Q: What does HSE06@PBE give for a nanosheet of ordered In0.5Ga0.5S (remark: doubtful)?
A: The E_vac − E_CBM is 4.27 eV.

Q: What does PBE give for ordered In0.25Ga0.25Al0.5N (Pm, No. 6) (sheared by +3% between the [001] and [010] axes)?
A: The average nearest-neighbor distance ⟨dNN⟩ is 1.936 Å, the minimum first-shell distance around Al is 1.854 Å and the longest Al–X distance (X = first-shell neighbor) is 1.970 Å.